Simulation summary

| Formula | System | Method | sum of the sphere-projected local magnetic moments on the GeF at 155.4 fs [μB] | sum of the sphere-projected local magnetic moments on the GeF at 191.36 fs [μB] |
|---|---|---|---|---|
| initially clean Ge(100)-p(2×2) (asymmetric dimers) with 6.3 F/nm² added | recoil ejection of GeF from the surface, 1.28 nm² cell, 0 K, one simulation of a 6.209 eV kick along the outward normal to the whole GeF unit, which is anchored by 3 Ge-Ge bonds and whose Ge sits 1.64 Å below the top atom | r2SCAN molecular dynamics | 0.15 | 0.24 |